1. wurtzite-derived Mg₂SbN₃ (space group Cmc2₁), -0.8% uniaxial deformation along [001]: DFT (r2SCAN) longest distance from N to its first shell of neighbours 2.159 Å, mean transverse strain 0.213 %
2. B₂NP (space group R3m): SevenNet-l3i5 (machine-learned potential) bulk modulus 185 GPa
3. Sc3In2YN6 (space group Amm2): SevenNet-l3i5 (machine-learned potential) shear modulus (Hill average) 98.78 GPa, Young's modulus (Hill average) 248.2 GPa, Poisson's ratio (Hill average) 0.257, longitudinal speed of sound in a polycrystal 7.157 km/s, transverse speed of sound in a polycrystal 4.096 km/s, elastic Debye temperature 581.8 K
4. NaYOsH₆ (space group F4̄3m), at a pressure of 12 GPa: DFT (LDA) mean electronic relative permittivity 5.704, long-wavelength refractive index (mean over directions) 2.388, birefringence (extraordinary less ordinary index) 0.000
5. A15 V3Sn (space group Pm-3n), +0.5% biaxial strain in the (001) plane: DFT (LDA) density of states within about 0.2 eV of the Fermi level 1.525 states/eV per atom, energy relative to the unstrained cell -0.918 meV/atom, mean in-plane stress, positive in tension -0.249 GPa
6. thallium indium sulfide (space group R3m): PET-OMAD-S (machine-learned potential) shear modulus (Hill average) 22.66 GPa, Young's modulus (Hill average) 59.22 GPa, elastic constant C11 82.08 GPa, elastic constant C12 38.39 GPa, elastic constant C13 32.13 GPa, elastic constant C33 90.30 GPa
7. ZnAlInTiO6 (space group R3): LDA+U hole mass (harmonic mean over directions) 2.181 m_e, shear modulus (Hill average) 72.92 GPa, Young's modulus (Hill average) 195.5 GPa, elastic constant C11 339.0 GPa, elastic constant C12 182.2 GPa, elastic constant C13 125.5 GPa
8. Li₂TlInI₄ (space group P2/m): DFT (r2SCAN) hole mass (harmonic mean over directions) 0.503 m_e
9. K₂NbBiO₆ (space group Fm3̄m): QSGW computed smallest direct gap 2.915 eV
10. ZrNi4Ag (space group F-43m), +1.2% biaxial strain in the (001) plane: DFT (LDA) computed band gap 0.00 eV
11. Cd3ZnS3Te (space group Pm): Stillinger-Weber (force field) volume 25.7 Å³/atom
12. K₂BaMo₂O₈ (space group R3̄m), -1% uniaxial deformation along [11̄00]: DFT-PBEsol energy relative to the unstrained cell 0.191 meV/atom, uniaxial stress, positive in tension -0.362 GPa
13. Sr3Ca5N4Se (space group Cm): hybrid DFT (HSE06) density 3.126 g/cm³, mean distance to the nearest neighbour 2.496 Å, lattice constant a 12.72 Å, lattice constant b 8.081 Å, lattice constant c 7.621 Å, β of the conventional cell 125.8 °
14. Cd₂Al₂S₂Se₃ (space group P3̄m1), at the lattice parameters of Mg₂Al₂S₂Se₃: DFT (LDA) (remark: without LO-TO splitting) highest zone-center phonon frequency 573 cm-1
15. ordered GeAs₀.₂₅P₀.₇₅ (space group I4mm), at a pressure of 9 GPa: vdW-DF3-opt1 volume 16.8 Å³/atom
16. SmBi2O4Cl (space group P4/mmm): PBEsol+SOC net magnetic moment 0.62 μB/atom